{"formula": "bond-breaking step N2H4* → NH2NH* + hydrogen adatom on molybdenum (110) with a preadsorbed C6H6 density of 1.1 nm⁻²", "case": "1.75 nm² cell", "xc": "harmonic transition-state theory on RPBE//rev-vdW-DF2", "log10 of the forward rate constant in s⁻¹ (200 °C)": 8.4, "log10 of the forward rate constant in s⁻¹ (300 °C)": 9.2, "log10 of the forward rate constant in s⁻¹ (400 °C)": 9.7, "log10 of the backward rate constant in s⁻¹ (300 °C, per site at unit coverages)": -2.6}
{"formula": "the reaction CH3CH(CH3)OH* → CH3CH(CH2)OH* + H* on Ru(0001) precovered with 2.9 tmm per nm²", "case": "1.02 nm² cell, tmm: trimethylenemethane", "xc": "harmonic transition-state theory on rev-vdW-DF2", "remark": "this method missed its lab check on clean surfaces' barriers; may be too fast, as any rise to the separated fragments isn't counted", "log10 of the forward rate constant in s⁻¹ (200 °C)": -1.5, "log10 of the forward rate constant in s⁻¹ (300 °C)": 0.6, "log10 of the forward rate constant in s⁻¹ (400 °C)": 2.0, "log10 of the reaction probability per collision from the gas (300 °C, if the layer doesn't block it)": -12.4}
{"formula": "Ir(CH2CHCH2)(CO)3* + O* → Ir(CH2CCH2)(CO)3* + OH* over Ir(111) at an O precoverage of 7.4 per nm²", "case": "1.61 nm² cell", "xc": "harmonic transition-state theory on r²SCAN+rVV10//rev-vdW-DF2", "remark": "the same calculation in rev-vdW-DF2 missed its lab check on clean surfaces' barriers; a ligand is bound by another atom than usual; an adsorbed state may be short-lived; the barrier may be far too high, as the path may not begin at the reactant's lowest pose; may be too fast, as any rise to the separated fragments isn't counted", "log10 of the forward rate constant in s⁻¹ (200 °C, per site at unit coverages)": -2.3, "log10 of the forward rate constant in s⁻¹ (300 °C, per site at unit coverages)": 0.6, "log10 of the forward rate constant in s⁻¹ (400 °C, per site at unit coverages)": 2.6}
{"formula": "reaction Rh(EtCp)(chd)* → Rh(cyclo[C(CHCH3)CHCHCHCH])(chd)* + H* on Rh(211) precovered with 7.9 NH per nm²", "case": "1.78 nm² cell, chd: 1,3-cyclohexadiene", "xc": "harmonic transition-state theory on r²SCAN+rVV10//rev-vdW-DF2", "remark": "the same calculation in rev-vdW-DF2 missed its lab check on clean surfaces' barriers; the slab's lower magnetic state isn't used; may be too fast, as any rise to the separated fragments isn't counted", "log10 of the forward rate constant in s⁻¹ (200 °C)": -3.7, "log10 of the forward rate constant in s⁻¹ (300 °C)": -0.9, "log10 of the forward rate constant in s⁻¹ (400 °C)": 1.1, "log10 of the reaction probability per collision from the gas (300 °C, if the layer doesn't block it)": -6.9}